Compound & Case & Method & Remark & Result \\
\hline
surface reaction Al(CH3)2_ads → Al(CH3)_ads + CH3_ads over Mo(321) & - & harmonic transition-state theory on r2SCAN+rVV10//rev-vdW-DF2 & the same calculation in rev-vdW-DF2 missed its lab check on barriers & log₁₀ of the forward rate constant k_f (s⁻¹) at 200 °C 12.4; log₁₀ of the forward rate constant k_f (s⁻¹) at 300 °C 12.5; log₁₀ of the forward rate constant k_f (s⁻¹) at 400 °C 12.6; log10 of the reverse rate constant in s⁻¹ at 300 °C, per site at unit coverages 6.4 \\
reaction Ru(CH2CHCHCH2)(PhEt)* → Ru(CH2CHCHCH2)* + PhEt* on Ru(0001) precovered with 0.6 PhEt per nm² & 1.59 nm² cell, PhEt: ethylbenzene & harmonic transition-state theory on RPBE//rev-vdW-DF2 & may be too fast, as any rise to the separated fragments isn't counted; the reactant is unbound in this method, so this means little & log₁₀ of the forward rate constant k_f (s⁻¹) at 200 °C 13.0; log₁₀ of the forward rate constant k_f (s⁻¹) at 300 °C 13.1; log₁₀ of the forward rate constant k_f (s⁻¹) at 400 °C 13.1 \\
surface reaction IrCl(CO)3(ads) + Si(ads) → Ir(CO)3(ads) + SiCl(ads) on Ir(111) & - & harmonic transition-state theory on optB88-vdW//rev-vdW-DF2 & the same calculation in rev-vdW-DF2 missed its lab check on barriers & log10 of the forward rate constant in s⁻¹ at 200 °C, per site at unit coverages 9.3; log10 of the forward rate constant in s⁻¹ at 300 °C, per site at unit coverages 9.9; log10 of the forward rate constant in s⁻¹ at 400 °C, per site at unit coverages 10.4; log10 of the reverse rate constant in s⁻¹ at 300 °C, per site at unit coverages 2.9 \\
surface reaction CH2CHC(O)CHCHC_ads → CH2CHC(O)CHCC_ads + H_ads on single-crystal Rh(211) & - & harmonic transition-state theory on RPBE//rev-vdW-DF2 & - & log₁₀ of the forward rate constant k_f (s⁻¹) at 200 °C 7.4; log₁₀ of the forward rate constant k_f (s⁻¹) at 300 °C 8.4; log₁₀ of the forward rate constant k_f (s⁻¹) at 400 °C 9.2; log10 of the reverse rate constant in s⁻¹ at 300 °C, per site at unit coverages 7.8 \\